DFT results

formula  symmetry  case  method  result
Cu3CaO4  Cmmm  yttrium atom occupying a calcium lattice site (YCa), 1 out of 4  r2SCAN meta-GGA  unit-cell edge length a 5.435 angstrom; b-axis length 10.85 angstrom; unit-cell edge length c 3.244 angstrom; average of the 8 shortest interatomic distances from the doping site 2.420 angstrom; relative variation of the volume per atom -0.421 %
In3Al3P5Sb  Cm  -  r2SCAN meta-GGA  unit-cell edge length a 15.20 angstrom; b-axis length 4.088 angstrom; unit-cell edge length c 9.785 angstrom
CoFeAs4  P2/m  -  DFT (PBEsol)  unit-cell edge length a 5.178 angstrom; b-axis length 2.921 angstrom; unit-cell edge length c 5.874 angstrom
monoclinic indium vanadate  C2/m  tantalum atom occupying a vanadium lattice site (Ta_V) (site 1 of 2), 1 out of 4  HSE06 hybrid DFT  unit-cell edge length a 10.32 angstrom; b-axis length 9.436 angstrom; unit-cell edge length c 7.179 angstrom; average of the 4 shortest interatomic distances from the doping site 1.855 angstrom; relative variation of the volume per atom 1.118 %